Simulation summary

Calculations on Pt3RhCu2Al6 [I4mm] with DFT (PBEsol) (remark: without LO-TO splitting) yield a top zone-centre optical mode of 342 cm^-1.

With HSE06 hybrid DFT, we obtain for Ti4ZnC2Sb [P-6m2] (on the lattice of Ti4AuC2Sb) a DOS near E_F (about ±0.2 eV) of 0.395 states/eV per atom.

Calculations on Mg2ZnO3 [P4/nmm] (+1.5% uniaxial strain along [100]) with DFT (PBEsol) (remark: without LO-TO splitting) yield a top zone-centre optical mode of 639 cm^-1.

With r2SCAN meta-GGA, we obtain for Bi2O2S [P-3m1] an average volume per atom of 19 A^3/atom.